At the r2SCAN+D3(BJ) level, ordered Al0.25In0.75N (space group P-43m) shows an empirically estimated Vickers hardness of 10.22 GPa, a longitudinal acoustic velocity (polycrystalline average) of 6.271 km s⁻¹, a polycrystalline transverse sound velocity of 3.270 km s⁻¹ and a Debye temperature from elastic constants of 451.8 K. At the PBE level, Al3GaIn2P6 (space group P31m) shows an empirically estimated Vickers hardness of 6.126 GPa, a longitudinal acoustic velocity (polycrystalline average) of 6.054 km s⁻¹, a polycrystalline transverse sound velocity of 3.417 km s⁻¹ and a Debye temperature from elastic constants of 400.6 K. At the PBE level, Al3Ga3As4Sb2 (space group Cm) shows an empirically estimated Vickers hardness of 5.403 GPa, a longitudinal acoustic velocity (polycrystalline average) of 4.833 km s⁻¹, a polycrystalline transverse sound velocity of 2.820 km s⁻¹ and a Debye temperature from elastic constants of 315.8 K. At the PBE level, Al4P3N (space group P-43m) shows an empirically estimated Vickers hardness of 8.422 GPa, a longitudinal acoustic velocity (polycrystalline average) of 8.273 km s⁻¹, a polycrystalline transverse sound velocity of 4.737 km s⁻¹ and a Debye temperature from elastic constants of 598.5 K. At the GFN1-xTB (tight binding) level, B8P3N5 (space group Cm) shows an empirically estimated Vickers hardness of 31.89 GPa, a longitudinal acoustic velocity (polycrystalline average) of 13.00 km s⁻¹, a polycrystalline transverse sound velocity of 8.131 km s⁻¹ and a Debye temperature from elastic constants of 1328 K. According to PBEsol, Al3Ga3AsP5 (space group Cm) has an empirically estimated Vickers hardness of 7.188 GPa, a longitudinal acoustic velocity (polycrystalline average) of 6.500 km s⁻¹, a polycrystalline transverse sound velocity of 3.700 km s⁻¹ and a Debye temperature from elastic constants of 446.0 K. At the PBE level, ordered AlAs0.5P0.25Sb0.25 (space group Pm) shows an empirically estimated Vickers hardness of 5.697 GPa, a longitudinal acoustic velocity (polycrystalline average) of 5.733 km s⁻¹, a polycrystalline transverse sound velocity of 3.287 km s⁻¹ and a Debye temperature from elastic constants of 374.8 K. According to PBEsol, B3P2N (space group Cmc2_1) has an empirically estimated Vickers hardness of 29.91 GPa, a longitudinal acoustic velocity (polycrystalline average) of 12.26 km s⁻¹, a polycrystalline transverse sound velocity of 7.894 km s⁻¹ and a Debye temperature from elastic constants of 1221 K. According to PBEsol, Al4GaInP4As2 (space group C2) has an empirically estimated Vickers hardness of 6.250 GPa, a longitudinal acoustic velocity (polycrystalline average) of 6.106 km s⁻¹, a polycrystalline transverse sound velocity of 3.403 km s⁻¹ and a Debye temperature from elastic constants of 403.1 K. According to PBEsol, Al6Sb2PAs3 (space group P31m) has an empirically estimated Vickers hardness of 5.248 GPa, a longitudinal acoustic velocity (polycrystalline average) of 5.500 km s⁻¹, a polycrystalline transverse sound velocity of 3.046 km s⁻¹ and a Debye temperature from elastic constants of 348.2 K. According to LDA, SnSi7Ge7C (space group R3m) has an empirically estimated Vickers hardness of 8.240 GPa, a longitudinal acoustic velocity (polycrystalline average) of 6.049 km s⁻¹, a polycrystalline transverse sound velocity of 3.543 km s⁻¹ and a Debye temperature from elastic constants of 431.2 K. At the PBEsol level, GaB3P4 (space group P-43m) shows an empirically estimated Vickers hardness of 16.75 GPa, a longitudinal acoustic velocity (polycrystalline average) of 9.101 km s⁻¹, a polycrystalline transverse sound velocity of 5.661 km s⁻¹ and a Debye temperature from elastic constants of 779.1 K. At the PBEsol level, ordered AlAs0.5P0.5 (space group P2_1/m) shows an empirically estimated Vickers hardness of 5.756 GPa, a longitudinal acoustic velocity (polycrystalline average) of 6.402 km s⁻¹, a polycrystalline transverse sound velocity of 3.584 km s⁻¹ and a Debye temperature from elastic constants of 421.6 K.